Computed values

MgZn5Te6 (P3m1) was studied in AM05, where its CBM effective mass equals 0.10 m_e.
Li2Bi2O2SSe (No. 99) was studied in r2SCAN+D3(BJ), where its CBM effective mass equals 0.28 m_e.
Within LDA, Zn3WN4 (I-42m) (remark: doubtful) is found to have a CBM effective mass of 0.62 m_e.
BeZnGe2Sb3P (No. 1) was studied in HSE06 (remark: doubtful), where its CBM effective mass equals 0.19 m_e.
Within PBEsol, NaAuBaTe2 (No. 13) is found to have a CBM effective mass of 0.44 m_e.
Within r2SCAN, Rb2In2As2O (No. 12) is found to have a CBM effective mass of 0.17 m_e.
Within r2SCAN, Cs2HgIBr3 (No. 71) is found to have a CBM effective mass of 0.54 m_e.
Within v2-sregTM, ordered AgBS0.5TeSe0.5 (No. 5) is found to have a CBM effective mass of 0.26 m_e.
Within r2SCAN, Ba2Se2S (No. 36) (remark: doubtful) is found to have a CBM effective mass of 0.50 m_e.
Within AM05, ordered Ag2CdSiSe0.5S3.5 (No. 6) is found to have a CBM effective mass of 0.18 m_e.
K2LiP (No. 160) was studied in TASK, where its CBM effective mass equals 0.37 m_e.
SrCdO2 (No. 166) was studied in PBEsol, where its CBM effective mass equals 0.26 m_e.
Within PBEsol+U, Zn2HfO4 (No. 12) is found to have a CBM effective mass of 0.34 m_e.
Within HSE06, Cu2ZnI3Cl (No. 8) is found to have a CBM effective mass of 0.27 m_e.
ordered BeSiP1.5As0.5 (No. 5) was studied in HSE06, where its CBM effective mass equals 0.32 m_e.
Within r2SCAN+D3(BJ)-ATM, ordered Sc0.25In0.5Al0.25N (No. 25) is found to have a CBM effective mass of 0.19 m_e.